DFT results

## Pd (palladium), point defect Y(Pd), 1 in every 27 substituted
DFT (LDA) results
DOS near EF (about ±0.4 eV): 1.554 states/eV per atom

## BaIrGe [No. 198], point defect Ca(Ba), 1 in every 8 substituted
DFT (r2SCAN) results
DOS near EF (about ±0.4 eV): 0.515 states/eV per atom